{"compound": "CaHBr2", "space_group": "C2/m", "method": "r2SCAN+rVV10 shifted to the HSE06 gap", "photon energy hν at the 1 per micron onset of direct absorption [eV]": 6.51, "calculated E_onset − E_g [eV]": 0.37, "photon energy hν at the 10 per micron onset of direct absorption [eV]": 6.72, "α_dir(589 nm) [per μm]": 0.00, "ideal solar cell efficiency for a 0.5 μm thick absorber with direct absorption only [%]": 0.0}
{"compound": "Sc2Ti2O7", "space_group": "C2/m", "method": "r2SCAN shifted to the HSE06 gap", "photon energy hν at the 1 per micron onset of direct absorption [eV]": 5.58, "calculated E_onset − E_g [eV]": 0.14, "photon energy hν at the 10 per micron onset of direct absorption [eV]": 5.62, "α_dir(589 nm) [per μm]": 0.00, "ideal solar cell efficiency for a 0.5 μm thick absorber with direct absorption only [%]": 0.0}
{"compound": "RbKI2", "space_group": "R-3m", "method": "r2SCAN+rVV10 shifted to the HSE06 gap", "photon energy hν at the 1 per micron onset of direct absorption [eV]": 4.98, "calculated E_onset − E_g [eV]": 0.01, "photon energy hν at the 10 per micron onset of direct absorption [eV]": 5.81, "α_dir(589 nm) [per μm]": 0.00, "ideal solar cell efficiency for a 0.5 μm thick absorber with direct absorption only [%]": 0.0}
{"compound": "Tl2ThI2Br4", "space_group": "C2/m", "method": "r2SCAN+rVV10 shifted to the HSE06 gap", "photon energy hν at the 1 per micron onset of direct absorption [eV]": 4.49, "calculated E_onset − E_g [eV]": 0.31, "photon energy hν at the 10 per micron onset of direct absorption [eV]": 4.62, "α_dir(589 nm) [per μm]": 0.00, "ideal solar cell efficiency for a 0.5 μm thick absorber with direct absorption only [%]": 0.0}
{"compound": "C₁₄H₂₆MgO₂₀S₂", "space_group": "P-1, triclinic", "method": "r2SCAN+rVV10 shifted to the HSE06 gap", "photon energy hν at the 1 per micron onset of direct absorption [eV]": 4.21, "calculated E_onset − E_g [eV]": 0.20, "photon energy hν at the 10 per micron onset of direct absorption [eV]": 4.29, "α_dir(589 nm) [per μm]": 0.00, "ideal solar cell efficiency for a 0.5 μm thick absorber with direct absorption only [%]": 0.0}
{"compound": "C₁₀H₁₃ClN₄O", "space_group": "Cc, monoclinic", "method": "r2SCAN+rVV10 shifted to the HSE06 gap", "photon energy hν at the 1 per micron onset of direct absorption [eV]": 4.06, "calculated E_onset − E_g [eV]": 0.04, "photon energy hν at the 10 per micron onset of direct absorption [eV]": 4.07, "α_dir(589 nm) [per μm]": 0.00, "ideal solar cell efficiency for a 0.5 μm thick absorber with direct absorption only [%]": 0.0}
{"compound": "C₁₀H₁₈Cl₂N₂O₄Zn", "space_group": "C2/c, monoclinic", "method": "r2SCAN+rVV10 shifted to the HSE06 gap", "photon energy hν at the 1 per micron onset of direct absorption [eV]": 6.90, "calculated E_onset − E_g [eV]": 0.17, "photon energy hν at the 10 per micron onset of direct absorption [eV]": 7.09, "α_dir(589 nm) [per μm]": 0.00, "ideal solar cell efficiency for a 0.5 μm thick absorber with direct absorption only [%]": 0.0}
{"compound": "RbKGa2H8", "space_group": "R-3", "method": "r2SCAN shifted to the HSE06 gap", "photon energy hν at the 1 per micron onset of direct absorption [eV]": 6.25, "calculated E_onset − E_g [eV]": 0.17, "photon energy hν at the 10 per micron onset of direct absorption [eV]": 6.49, "α_dir(589 nm) [per μm]": 0.00, "ideal solar cell efficiency for a 0.5 μm thick absorber with direct absorption only [%]": 0.0}
{"compound": "lithium bismuth chloride LiBi₂Cl₇", "space_group": "P-1, triclinic", "method": "r2SCAN shifted to the HSE06 gap+SOC", "photon energy hν at the 1 per micron onset of direct absorption [eV]": 3.51, "calculated E_onset − E_g [eV]": 0.21, "photon energy hν at the 10 per micron onset of direct absorption [eV]": 3.60, "α_dir(589 nm) [per μm]": 0.00, "ideal solar cell efficiency for a 0.5 μm thick absorber with direct absorption only [%]": 1.2}
{"compound": "strontium calcium chloride SrCa₂Cl₆", "space_group": "P-31m, trigonal", "method": "r2SCAN+rVV10 shifted to the HSE06 gap", "photon energy hν at the 1 per micron onset of direct absorption [eV]": 7.14, "calculated E_onset − E_g [eV]": 0.16, "photon energy hν at the 10 per micron onset of direct absorption [eV]": 7.50, "α_dir(589 nm) [per μm]": 0.00, "ideal solar cell efficiency for a 0.5 μm thick absorber with direct absorption only [%]": 0.0}
{"compound": "C₇H₁₀ClN", "space_group": "Pca2₁, orthorhombic", "method": "r2SCAN+rVV10 shifted to the HSE06 gap", "photon energy hν at the 1 per micron onset of direct absorption [eV]": 5.28, "calculated E_onset − E_g [eV]": 0.11, "photon energy hν at the 10 per micron onset of direct absorption [eV]": 5.37, "α_dir(589 nm) [per μm]": 0.00, "ideal solar cell efficiency for a 0.5 μm thick absorber with direct absorption only [%]": 0.0}
{"compound": "cesium potassium calcium fluoride CsKCaF₄", "space_group": "I4mm, tetragonal", "method": "r2SCAN shifted to the HSE06 gap", "photon energy hν at the 1 per micron onset of direct absorption [eV]": 8.17, "calculated E_onset − E_g [eV]": 0.12, "photon energy hν at the 10 per micron onset of direct absorption [eV]": 9.01, "α_dir(589 nm) [per μm]": 0.00, "ideal solar cell efficiency for a 0.5 μm thick absorber with direct absorption only [%]": 0.0}
{"compound": "AcZn2PN4", "space_group": "I-42m", "method": "r2SCAN shifted to the HSE06 gap+SOC", "photon energy hν at the 1 per micron onset of direct absorption [eV]": 3.45, "calculated E_onset − E_g [eV]": 0.76, "photon energy hν at the 10 per micron onset of direct absorption [eV]": 4.50, "α_dir(589 nm) [per μm]": 0.00, "ideal solar cell efficiency for a 0.5 μm thick absorber with direct absorption only [%]": 1.8}
{"compound": "holmium niobium oxide Ho₃NbO₇", "space_group": "P-1, triclinic", "method": "r2SCAN shifted to the HSE06 gap", "remark": "4f levels left out", "photon energy hν at the 1 per micron onset of direct absorption [eV]": 4.71, "calculated E_onset − E_g [eV]": 0.28, "photon energy hν at the 10 per micron onset of direct absorption [eV]": 5.06, "α_dir(589 nm) [per μm]": 0.00, "ideal solar cell efficiency for a 0.5 μm thick absorber with direct absorption only [%]": 0.0}
{"compound": "C₁₁H₂₀AuClN₄O", "space_group": "P-1, triclinic", "method": "r2SCAN+rVV10 shifted to the HSE06 gap", "photon energy hν at the 1 per micron onset of direct absorption [eV]": 4.10, "calculated E_onset − E_g [eV]": 0.16, "photon energy hν at the 10 per micron onset of direct absorption [eV]": 4.20, "α_dir(589 nm) [per μm]": 0.00, "ideal solar cell efficiency for a 0.5 μm thick absorber with direct absorption only [%]": 0.0}
{"compound": "NaBiMn2Cl8", "space_group": "P2/m", "method": "r2SCAN+U+rVV10 shifted to the HSE06 gap", "photon energy hν at the 1 per micron onset of direct absorption [eV]": 4.04, "calculated E_onset − E_g [eV]": 0.10, "photon energy hν at the 10 per micron onset of direct absorption [eV]": 4.35, "α_dir(589 nm) [per μm]": 0.00, "ideal solar cell efficiency for a 0.5 μm thick absorber with direct absorption only [%]": 0.0}
{"compound": "rubidium thallium tantalum selenide RbTl₂TaSe₄", "space_group": "I-42m, tetragonal", "method": "r2SCAN+rVV10 shifted to the HSE06 gap", "photon energy hν at the 1 per micron onset of direct absorption [eV]": 3.11, "calculated E_onset − E_g [eV]": 0.21, "photon energy hν at the 10 per micron onset of direct absorption [eV]": 3.31, "α_dir(589 nm) [per μm]": 0.00, "ideal solar cell efficiency for a 0.5 μm thick absorber with direct absorption only [%]": 3.4}
{"compound": "cesium thallium calcium chloride CsTl₂CaCl₅", "space_group": "Immm, orthorhombic", "method": "r2SCAN shifted to the HSE06 gap+SOC", "photon energy hν at the 1 per micron onset of direct absorption [eV]": 4.62, "calculated E_onset − E_g [eV]": 0.03, "photon energy hν at the 10 per micron onset of direct absorption [eV]": 4.98, "α_dir(589 nm) [per μm]": 0.00, "ideal solar cell efficiency for a 0.5 μm thick absorber with direct absorption only [%]": 0.0}
{"compound": "sodium erbium bismuth sulfide Na₂ErBiS₄", "space_group": "P2/m, monoclinic", "method": "r2SCAN shifted to the HSE06 gap", "remark": "4f levels left out", "photon energy hν at the 1 per micron onset of direct absorption [eV]": 3.06, "calculated E_onset − E_g [eV]": 0.30, "photon energy hν at the 10 per micron onset of direct absorption [eV]": 3.60, "α_dir(589 nm) [per μm]": 0.00, "ideal solar cell efficiency for a 0.5 μm thick absorber with direct absorption only [%]": 3.9}
{"compound": "C₄H₁₇B₁₁", "space_group": "P2₁/m, monoclinic", "method": "r2SCAN+rVV10 shifted to the HSE06 gap", "photon energy hν at the 1 per micron onset of direct absorption [eV]": 4.41, "calculated E_onset − E_g [eV]": 0.07, "photon energy hν at the 10 per micron onset of direct absorption [eV]": 4.72, "α_dir(589 nm) [per μm]": 0.00, "ideal solar cell efficiency for a 0.5 μm thick absorber with direct absorption only [%]": 0.0}
{"compound": "C₄H₂N₅O₆Rb", "space_group": "Pc, monoclinic", "method": "r2SCAN+rVV10 shifted to the HSE06 gap", "photon energy hν at the 1 per micron onset of direct absorption [eV]": 3.99, "calculated E_onset − E_g [eV]": 0.01, "photon energy hν at the 10 per micron onset of direct absorption [eV]": 3.99, "α_dir(589 nm) [per μm]": 0.00, "ideal solar cell efficiency for a 0.5 μm thick absorber with direct absorption only [%]": 0.0}
{"compound": "MgFeVMo₃O₁₄", "space_group": "P2₁, monoclinic", "method": "r2SCAN+U shifted to the HSE06 gap", "photon energy hν at the 1 per micron onset of direct absorption [eV]": 3.87, "calculated E_onset − E_g [eV]": 0.16, "photon energy hν at the 10 per micron onset of direct absorption [eV]": 4.11, "α_dir(589 nm) [per μm]": 0.00, "ideal solar cell efficiency for a 0.5 μm thick absorber with direct absorption only [%]": 0.2}
{"compound": "potassium lead fluoride KPb₂F₅", "space_group": "Cmcm, orthorhombic", "method": "r2SCAN shifted to the HSE06 gap+SOC", "photon energy hν at the 1 per micron onset of direct absorption [eV]": 4.66, "calculated E_onset − E_g [eV]": 0.09, "photon energy hν at the 10 per micron onset of direct absorption [eV]": 4.92, "α_dir(589 nm) [per μm]": 0.00, "ideal solar cell efficiency for a 0.5 μm thick absorber with direct absorption only [%]": 0.0}
{"compound": "C3H5N7O7", "space_group": "Pc", "method": "r2SCAN+rVV10 shifted to the HSE06 gap", "photon energy hν at the 1 per micron onset of direct absorption [eV]": 3.64, "calculated E_onset − E_g [eV]": 0.01, "photon energy hν at the 10 per micron onset of direct absorption [eV]": 3.69, "α_dir(589 nm) [per μm]": 0.00, "ideal solar cell efficiency for a 0.5 μm thick absorber with direct absorption only [%]": 0.8}